First-principles data

r2SCAN+U+rVV10 predicts that RbTl₂VCl₆ (R3̄) has an effective density of states at the valence band edge at room temperature of 5.2e+20 cm⁻³, an E(VB) − E(VB−1) in the spin channel of the valence-band maximum of 0.00 eV and a depth of the opposite-spin valence-band top below the VBM of 0.68 eV.